Computed values

Sr2AlAsO6 [Fm-3m] was studied in PET-MAD-S 1.6 (machine-learned potential), where its shear modulus (Hill average) equals 138.0 GPa, its Young's modulus (Hill average) equals 331.6 GPa, its Poisson's ratio (Hill average) equals 0.202, its longitudinal speed of sound in a polycrystal equals 7.996 km/s, its transverse speed of sound in a polycrystal equals 4.888 km/s and its elastic Debye temperature equals 728.5 K.
Within PET-OMat-S (machine-learned potential), PdPtY2P2 [P-6m2] is found to have a shear modulus (Hill average) of 46.01 GPa, a Young's modulus (Hill average) of 122.3 GPa, an elastic constant C11 of 213.1 GPa, an elastic constant C12 of 123.0 GPa, an elastic constant C13 of 77.08 GPa and an elastic constant C33 of 138.3 GPa.
In2AgSbS2 [I-4m2] was studied in PBEsol, where its shear modulus (Hill average) equals 16.06 GPa, its Young's modulus (Hill average) equals 43.89 GPa, its elastic constant C11 equals 88.63 GPa, its elastic constant C12 equals 33.42 GPa, its elastic constant C13 equals 46.93 GPa and its elastic constant C33 equals 62.23 GPa.
RhRu2LaB2 [Cmmm] was studied in PET-OMat-S (machine-learned potential), where its shear modulus (Hill average) equals 98.03 GPa, its Young's modulus (Hill average) equals 252.7 GPa, its Poisson's ratio (Hill average) equals 0.289, its longitudinal speed of sound in a polycrystal equals 5.931 km/s, its transverse speed of sound in a polycrystal equals 3.231 km/s and its elastic Debye temperature equals 448.2 K.
Within PBEsol, LuKO2 [R3m] is found to have a shear modulus (Hill average) of 42.42 GPa, a Young's modulus (Hill average) of 109.8 GPa, an elastic constant C11 of 210.0 GPa, an elastic constant C12 of 57.11 GPa and an elastic constant C13 of 25.90 GPa.
Zr3MgN [Pm-3m] was studied in PET-OMAD-S (machine-learned potential), where its shear modulus (Hill average) equals 57.78 GPa, its Young's modulus (Hill average) equals 150.0 GPa, its elastic constant C11 equals 203.3 GPa, its elastic constant C12 equals 84.15 GPa, its elastic constant C44 equals 56.60 GPa and its Poisson's ratio (Hill average) equals 0.298.
yttrium indium oxide [Pnma] was studied in MACE-MPA-0 (machine-learned potential), where its shear modulus (Hill average) equals 55.90 GPa, its Young's modulus (Hill average) equals 148.8 GPa, its Poisson's ratio (Hill average) equals 0.331, its longitudinal speed of sound in a polycrystal equals 5.963 km/s, its transverse speed of sound in a polycrystal equals 2.994 km/s and its elastic Debye temperature equals 420.8 K.
Within LDA, sodium hexafluorotantalate [Fm-3m] is found to have a shear modulus (Hill average) of 10.91 GPa, a Young's modulus (Hill average) of 29.49 GPa, an elastic constant C11 of 88.99 GPa, an elastic constant C12 of 5.26 GPa and an elastic constant C44 of 2.30 GPa.